MnFeCo (Fmm2), (100) surface, 5.5 Å film; DFT (PBEsol) (remark: doubtful); surface energy: 2.73 J/m²
rhombohedral CsICl2 (R-3m), (11-20)-oriented surface, 12.0 Å thin film; DFT (PBEsol); electron affinity: 3.59 eV
ZrTi3Si4 (Pm), V substituting for Ti (site 3 of 3), 16.7% V; DFT (PBE); lattice constant a: 5.076 Å; lattice constant b: 3.681 Å; lattice constant c: 6.629 Å; mean distance from the doped site to its 7 nearest neighbours: 2.661 Å; change in volume per atom: -1.313 %
marcasite-type OsP2, (0 1 0)-oriented surface, 8.8 Å thin film; r2SCAN meta-GGA; surface energy: 2.01 J/m²
bcc Fe (Im-3m), (1 1 1)-oriented surface, 10.6 Å thin film; WC (remark: doubtful: it includes the strain energy of another functional's geometry); surface energy: 3.18 J/m²; vs experiment: Fe (bcc, Im-3m): mean surface energy 2.1 J/m²
monoclinic GaAlSc4N6 (C2/m), (0 1 0)-oriented surface, 9.2 Å thin film; DFT (PBEsol); surface energy: 2.67 J/m²
Hf4SeS3Te4, neutral missing tellurium atom (V(Te)) (site 2 of 2) in a sheet, 36 atoms/cell; DFT (PBEsol); height between the outermost atoms: 3.597 Å; mean outward shift of the defect site's first shell of neighbours: 0.334 Å; largest shift of a host atom: 0.341 Å
orthorhombic NiSi (Pmmn), substitutional platinum impurity at the nickel site (Pt(Ni)), sublattice concentration 1/16; DFT (PBE); density of states within about 0.4 eV of the Fermi level: 0.277 states/eV per atom
cubic LiNa3Cl4 (Pm-3m); DFT-LDA; volume: 19.4 Å³ per atom
CuO, substitutional bismuth impurity at the copper site (Bi(Cu)) in a sheet, dopant: Bi, 12.5%; DFT (PBEsol); height between the outermost atoms: 1.430 Å; mean distance from the doped site to its 4 nearest neighbours: 2.206 Å; change in area per atom: 1.637 %
YAu4Ag (F-43m); SCAN; density of states within about 0.4 eV of the Fermi level: 0.462 states/eV per atom
tetragonal Al3As2P (I-4m2); MS2; hole mass (harmonic mean over directions): 0.339 m_e